First-principles data

| Compound | Symmetry | Method | Result |
|---|---|---|---|
| triclinic AgTe$_2$Se$_4$ | #2 | r²SCAN+rVV10 | number of electrons in occupied 4d states per Ag atom 9.8; occupied Ag 4d band centre relative to E$_F$ -4.14 eV; number of electrons in occupied 5s states per Te atom 2.0; occupied Te 5s band centre relative to E$_F$ -11.56 eV; number of electrons in occupied 5p states per Te atom 3.4; number of electrons in occupied 4p states per Se atom 4.4 |
| PuRuB2 | Pnma | r2SCAN | number of electrons in occupied 6d states per Pu atom 2.4; occupied Pu 6d band centre relative to E$_F$ -3.42 eV; number of electrons in occupied 5f states per Pu atom 5.1; occupied Pu 5f band centre relative to E$_F$ -1.47 eV; number of electrons in occupied 4d states per Ru atom 7.0; occupied Ru 4d band centre relative to E$_F$ -2.84 eV |
| rhombohedral Tl$_2$BiGaI$_6$ | #146 | r²SCAN+rVV10 | number of electrons in occupied 6s states per Tl atom 2.0; mean energy of the filled thallium 6s states measured from the valence band edge -4.99 eV; number of electrons in occupied 6p states per Tl atom 0.9; number of electrons in occupied 6s states per Bi atom 2.0; mean energy of the filled bismuth 6s states measured from the valence band edge -11.28 eV; number of electrons in occupied 6p states per Bi atom 2.3 |
| orthorhombic Pd$_5$Cu$_2$Ga | #55 | r2SCAN | number of electrons in occupied 4p states per Ga atom 2.1; occupied Ga 4p band centre relative to E$_F$ -4.07 eV |
| tetragonal Hf$_2$Co$_2$PdAl$_5$ | #127 | r2SCAN | number of electrons in occupied 5d states per Hf atom 3.1; occupied Hf 5d band centre relative to E$_F$ -2.46 eV; number of electrons in occupied 3d states per Co atom 8.0; occupied Co 3d band centre relative to E$_F$ -1.74 eV; number of electrons in occupied 4d states per Pd atom 9.3; occupied Pd 4d band centre relative to E$_F$ -3.55 eV |
| tetragonal NiPt$_9$In$_2$ | #123 | r2SCAN | number of electrons in occupied 5p states per In atom 2.1; occupied In 5p band centre relative to E$_F$ -4.80 eV |
| La6Au2Zn | Immm | r2SCAN | number of electrons in occupied 5d states per La atom 2.3; occupied La 5d band centre relative to E$_F$ -1.34 eV; number of electrons in occupied 4f states per La atom 0.1; occupied La 4f band centre relative to E$_F$ -1.27 eV; number of electrons in occupied 5d states per Au atom 9.5; occupied Au 5d band centre relative to E$_F$ -5.16 eV |
| Fe6Zn2Ga | C2/m | r2SCAN | number of electrons in occupied 3d states per Fe atom 6.8; occupied Fe 3d band centre relative to E$_F$ -2.44 eV; number of electrons in occupied 3d states per Zn atom 9.9; occupied Zn 3d band centre relative to E$_F$ -7.42 eV; number of electrons in occupied 4s states per Ga atom 1.3; occupied Ga 4s band centre relative to E$_F$ -7.50 eV |
| hexagonal Zr$_3$Nb$_2$Ir$_3$ | #193 | r2SCAN | number of electrons in occupied 4d states per Zr atom 3.0; occupied Zr 4d band centre relative to E$_F$ -2.24 eV; number of electrons in occupied 4d states per Nb atom 4.2; occupied Nb 4d band centre relative to E$_F$ -2.71 eV; number of electrons in occupied 5d states per Ir atom 7.9; occupied Ir 5d band centre relative to E$_F$ -3.38 eV |
| LaRuIrSi2 | I-4m2 | r2SCAN | number of electrons in occupied 5d states per La atom 2.2; occupied La 5d band centre relative to E$_F$ -3.02 eV; number of electrons in occupied 4f states per La atom 0.2; occupied La 4f band centre relative to E$_F$ -2.27 eV; number of electrons in occupied 4d states per Ru atom 7.5; occupied Ru 4d band centre relative to E$_F$ -2.65 eV |
| MnV5(PO4)6 | P1 | r²SCAN+U | number of electrons in occupied 3d states per Mn atom 5.1; mean energy of the filled manganese 3d states measured from the valence band edge -1.97 eV; number of electrons in occupied 3d states per V atom 3.0; mean energy of the filled vanadium 3d states measured from the valence band edge -2.92 eV; number of electrons in occupied 3p states per P atom 1.0; mean energy of the filled phosphorus 3p states measured from the valence band edge -6.85 eV |
| monoclinic BGGS | #15 | r²SCAN+rVV10 | number of electrons in occupied 5p states per Ba atom 6.0; mean energy of the filled barium 5p states measured from the valence band edge -12.01 eV; number of electrons in occupied 4s states per Ga atom 0.9; mean energy of the filled gallium 4s states measured from the valence band edge -7.70 eV; number of electrons in occupied 4p states per Ga atom 1.7; number of electrons in occupied 4s states per Ge atom 1.2 |
| tetragonal La$_3$RuPt$_2$ | #123 | r2SCAN | number of electrons in occupied 5d states per La atom 2.1; occupied La 5d band centre relative to E$_F$ -2.75 eV; number of electrons in occupied 4f states per La atom 0.2; occupied La 4f band centre relative to E$_F$ -2.18 eV; number of electrons in occupied 4d states per Ru atom 7.4; occupied Ru 4d band centre relative to E$_F$ -1.66 eV |
| monoclinic CuCd$_2$NpO$_6$ | #12 | r²SCAN+U | number of electrons in occupied 3d states per Cu atom 9.2; mean energy of the filled copper 3d states measured from the valence band edge -3.55 eV; number of electrons in occupied 4d states per Cd atom 9.9; mean energy of the filled cadmium 4d states measured from the valence band edge -7.17 eV; number of electrons in occupied 6d states per Np atom 1.7; mean energy of the filled neptunium 6d states measured from the valence band edge -4.02 eV |
| C17H8Br2F4O2 | P-1 | r²SCAN+rVV10 | number of electrons in occupied 2p states per C atom 2.6; mean energy of the filled carbon 2p states measured from the valence band edge -5.01 eV; number of electrons in occupied 1s states per H atom 0.7; mean energy of the filled hydrogen 1s states measured from the valence band edge -5.19 eV; number of electrons in occupied 2p states per O atom 4.6; mean energy of the filled oxygen 2p states measured from the valence band edge -3.23 eV |
| CsLuMo2O8 | P-3m1 | r2SCAN | number of electrons in occupied 4d states per Mo atom 3.4; mean energy of the filled molybdenum 4d states measured from the valence band edge -3.25 eV; number of electrons in occupied 2p states per O atom 4.8; mean energy of the filled oxygen 2p states measured from the valence band edge -1.56 eV |
| monoclinic Y$_2$ZnRhO$_6$ | #14 | r2SCAN | number of electrons in occupied 2p states per O atom 5.0; mean energy of the filled oxygen 2p states measured from the valence band edge -3.25 eV |
| orthorhombic La$_2$FeC$_4$ | #72 | r2SCAN | number of electrons in occupied 2p states per C atom 3.1; occupied C 2p band centre relative to E$_F$ -4.50 eV |
| Ba2Au4Zn3Al | P-4m2 | r2SCAN | number of electrons in occupied 5p states per Ba atom 6.0; occupied Ba 5p band centre relative to E$_F$ -13.70 eV; number of electrons in occupied 5d states per Au atom 9.8; occupied Au 5d band centre relative to E$_F$ -4.81 eV; number of electrons in occupied 3d states per Zn atom 10; occupied Zn 3d band centre relative to E$_F$ -7.51 eV |
| monoclinic C$_{14}$H$_{14}$Cl$_2$N$_4$Pb | #13 | r²SCAN+rVV10 | number of electrons in occupied 2p states per N atom 3.5; mean energy of the filled nitrogen 2p states measured from the valence band edge -4.09 eV; number of electrons in occupied 1s states per H atom 0.7; mean energy of the filled hydrogen 1s states measured from the valence band edge -5.66 eV; number of electrons in occupied 3p states per Cl atom 5.5; mean energy of the filled chlorine 3p states measured from the valence band edge -1.80 eV |
| monoclinic Cu$_3$(TeO$_3$)$_2$F$_2$ | #12 | r²SCAN+U+rVV10 | number of electrons in occupied 2p states per O atom 5.1; mean energy of the filled oxygen 2p states measured from the valence band edge -3.13 eV; number of electrons in occupied 2p states per F atom 5.7; mean energy of the filled fluorine 2p states measured from the valence band edge -2.90 eV |
| tetragonal VCuZnAl | #99 | r2SCAN | number of electrons in occupied 3p states per Al atom 2.6; occupied Al 3p band centre relative to E$_F$ -4.17 eV |
| rhombohedral Sn$_3$GeBr$_8$ | #166 | r²SCAN+rVV10 | number of electrons in occupied 5s states per Sn atom 2.0; mean energy of the filled tin 5s states measured from the valence band edge -4.94 eV; number of electrons in occupied 5p states per Sn atom 1.4; number of electrons in occupied 4s states per Ge atom 2.0; mean energy of the filled germanium 4s states measured from the valence band edge -6.36 eV; number of electrons in occupied 4p states per Ge atom 1.6 |
| orthorhombic Ho$_2$Ni$_2$Pb | #65 | r2SCAN | number of electrons in occupied 6p states per Pb atom 2.9; occupied Pb 6p band centre relative to E$_F$ -2.52 eV |
| tetragonal BaAcFeO$_4$ | #107 | r²SCAN+U | number of electrons in occupied 5f states per Ac atom 0.4; mean energy of the filled actinium 5f states measured from the valence band edge -2.20 eV; number of electrons in occupied 2p states per O atom 5.1; mean energy of the filled oxygen 2p states measured from the valence band edge -1.92 eV |
| monoclinic ThTl$_4$Po$_4$ | #12 | r²SCAN+rVV10 | number of electrons in occupied 6p states per Tl atom 1.2; mean energy of the filled thallium 6p states measured from the valence band edge -3.04 eV; number of electrons in occupied 6p states per Po atom 4.3; mean energy of the filled polonium 6p states measured from the valence band edge -1.73 eV |
| trigonal CsNaWF$_6$ | #163 | r²SCAN+U | number of electrons in occupied 5p states per Cs atom 6.0; mean energy of the filled cesium 5p states measured from the valence band edge -7.39 eV; number of electrons in occupied 5d states per W atom 3.3; mean energy of the filled tungsten 5d states measured from the valence band edge -3.99 eV; number of electrons in occupied 2p states per F atom 5.6; mean energy of the filled fluorine 2p states measured from the valence band edge -4.92 eV |
| monoclinic Pb$_2$Cu(BO$_3$)$_2$ | #14 | r²SCAN+U | number of electrons in occupied 2p states per B atom 1.0; mean energy of the filled boron 2p states measured from the valence band edge -4.79 eV; number of electrons in occupied 2p states per O atom 5.0; mean energy of the filled oxygen 2p states measured from the valence band edge -3.22 eV |
| CuZnAuF6 | C2/c | r2SCAN | number of electrons in occupied 3d states per Cu atom 9.1; mean energy of the filled copper 3d states measured from the valence band edge -1.82 eV; number of electrons in occupied 3d states per Zn atom 9.9; mean energy of the filled zinc 3d states measured from the valence band edge -4.34 eV; number of electrons in occupied 5d states per Au atom 9.2; mean energy of the filled gold 5d states measured from the valence band edge -2.23 eV |
| cubic SrCaInSn | #216 | r2SCAN | number of electrons in occupied 5p states per Sn atom 3.5; occupied Sn 5p band centre relative to E$_F$ -1.82 eV |
| cubic Ba$_4$MnSb$_3$O$_{12}$ | #229 | r²SCAN+U | number of electrons in occupied 5p states per Ba atom 5.9; occupied Ba 5p band centre relative to E$_F$ -13.44 eV; number of electrons in occupied 3d states per Mn atom 5.1; occupied Mn 3d band centre relative to E$_F$ -4.22 eV; number of electrons in occupied 5s states per Sb atom 0.9; occupied Sb 5s band centre relative to E$_F$ -9.69 eV |
| orthorhombic RhAsTe | #29 | r2SCAN | number of electrons in occupied 5s states per Te atom 1.8; mean energy of the filled tellurium 5s states measured from the valence band edge -11.76 eV; number of electrons in occupied 5p states per Te atom 4.0; mean energy of the filled tellurium 5p states measured from the valence band edge -3.62 eV |